According to r2SCAN, Mg on Hf's site next to W on Hf's site in monoclinic HfO2 [P21/c] (remark: the host may rearrange around Mg_Hf–W_Hf(+2)) has a metastable transition level ε(2+/1+) measured from the VBM of 0.13 eV.